(110)-oriented ZrPd4Zn5 surface (P4/mmm), film 6.5 angstroms in thickness; MACE-MPA-0 (machine-learned potential); surface formation energy: 1.22 J m-2